Computed values

Within LDA, a sheet of NbTe2 (on the lattice of MoTe2) is found to have a vacuum work function of 5.11 eV.
Within r²SCAN, a two-dimensional (2D) nanosheet of SnTe₂ (tin telluride) (remark: doubtful) is found to have a vacuum work function of 5.35 eV.